Crystal; Symmetry; Method; Magnetic moment [μB per atom]
LaPuNBr3; C2/m; r2SCAN+rVV10; 0.00